α-cristobalite SiO2(101) with 4.9 NH2 per nm², loss peak (mostly the symmetric N-H stretch of weakly hydrogen-bonded NH2 bonded to Si) in the infrared difference spectrum (after less before, reacting groups only, field normal to the surface, 20 cm-1 line width) of the step N-H* + HfCl4 → N-HfCl3* + HCl, 1.6 nm² cell by r²SCAN+rVV10 (remark: such values missed their lab check in r2SCAN+rVV10; one of several forms of this termination; the product may have lower forms) -> harmonic wavenumber 3421 cm-1
H:Si$_{0.5}$Ge$_{0.5}$(100)-2×1 with both atoms of every dimer singly H-terminated, band of the bend of GeH bonded to three Si (mixed with the bend of GeH bonded to Ge and two Si; 2 modes per cell) at the reacting site before the step Si-H* + MoO2Cl2 → Si-MoO2Cl* + HCl, A$_{cell}$ = 1.2 nm² by r²SCAN+rVV10 (remark: one random arrangement of the alloy) -> harmonic wavenumber (intensity-weighted mean) 570 cm-1, harmonic wavenumber with D in place of H 406 cm-1
4H-SiC, (C$_\text{i}$–C$_\text{i}$) defect complex, 4H polytype, charge 0, Cs symmetry, local vibrational mode: the 6th highest of 7 by r²SCAN (remark: may lie within the host's longitudinal optical band) -> harmonic wavenumber 967 cm-1
wurtzite GaN [P63mc], F on N's site next to F on N's site, charge +2, C1 symmetry, local vibrational mode: the 2nd highest of 2, in a phonon gap by r²SCAN (remark: its lab check passed, but had no case like this) -> harmonic wavenumber 352 cm-1
β-Si3N4(0001) with 6.0 NH2 and 6.0 NH per nm², band of the antisymmetric Si-C stretch of CH3 bonded to Si (mixed with the rock of CH3 bonded to Si; one mode per cell) at the reacting site after the step N-H* + SiMe3Cl → N-SiMe3* + HCl, 1.5 nm² cell by GGA-PBEsol (remark: such values missed their lab check in r2SCAN+rVV10; the product may have lower forms) -> harmonic wavenumber 657 cm-1
clean AlN(10-10), band of the Al-N stretch of NH bonded to Al and N (mixed with the skeletal bend at NH2 bonded to Al and N; one mode per cell) at the reacting site after the step N2H4(g) → N2H3* + H* (at two bonded surface atoms (bare Al and bare N)), 1.2 nm² cell by rev-vdW-DF2 (remark: the product may have lower forms) -> harmonic wavenumber 643 cm-1
gaseous BClBr2⁻, doublet, anion of: dibromochloroborane by ωB97X-D3(BJ) -> harmonic wavenumber (mode 1 of 6 in ascending order) 142 cm-1, harmonic wavenumber (mode 2 of 6 in ascending order) 170 cm-1, harmonic wavenumber (mode 3 of 6 in ascending order) 248 cm-1, harmonic wavenumber (mode 4 of 6 in ascending order) 442 cm-1, harmonic wavenumber (mode 5 of 6 in ascending order) 621 cm-1, harmonic wavenumber (mode 6 of 6 in ascending order) 711 cm-1
diamond cubic Si [Fd$\bar{3}$m, #227], (C$_\text{Si}$–Ni$_\text{i}$) defect complex, charge 0, Cs symmetry, local vibrational mode: the 2nd highest of 3 found about its light atoms by r²SCAN (remark: further local modes may be missing) -> harmonic wavenumber 608 cm-1, harmonic wavenumber (64-site cell, one k-point) 579 cm-1, harmonic wavenumber (¹³C in place of ¹²C at the defect's C) 588 cm-1, harmonic wavenumber (³⁰Si in place of ²⁸Si at a Si 2.00 Å from the defect's C) 606 cm-1
gaseous AlHCl2, name: dichlorohydridoaluminium by ωB97X-D3(BJ) -> harmonic wavenumber (mode 1 of 6 in ascending order) 163 cm-1, harmonic wavenumber (mode 2 of 6 in ascending order) 464 cm-1, harmonic wavenumber (mode 3 of 6 in ascending order) 493 cm-1, harmonic wavenumber (mode 4 of 6 in ascending order) 594 cm-1, harmonic wavenumber (mode 5 of 6 in ascending order) 670 cm-1, harmonic wavenumber (mode 6 of 6 in ascending order) 2040 cm-1
beta-Ga2O3 [C2/m], C on O's site next to interstitial H, charge +3, at a 3-fold site of O, C1 but nearly Cs symmetry, local vibrational mode: the 2nd highest of 5, a bend or wag of H across its bond to C by r²SCAN -> harmonic wavenumber 1356 cm-1, harmonic wavenumber (D in place of the defect's H) 1063 cm-1, harmonic wavenumber (¹³C in place of ¹²C at the defect's C) 1348 cm-1
hydroxylated ($\bar{1}$11) surface of monoclinic HfO$_2$ with 2.3 terminal OH/nm² and 2.3 bridging OH/nm², band of the O-H stretch of OH bonded to Hf (one mode per cell) at the reacting site before the step O-H* + SiMe3(NMe2) → O-SiMe3* + HNMe2, A$_{cell}$ = 1.3 nm² by GGA-PBEsol (remark: such values missed their lab check in r2SCAN+rVV10) -> harmonic wavenumber 3704 cm-1
zinc blende AlAs [F$\bar{4}$3m, #216], H$_\text{i}$, charge +1, Cs but nearly C3v symmetry, local vibrational mode: the 2nd highest of 6 by HSE06 at r²SCAN's lattice (remark: may lie within the host's longitudinal optical band) -> harmonic wavenumber (64-site cell, one k-point) 447 cm-1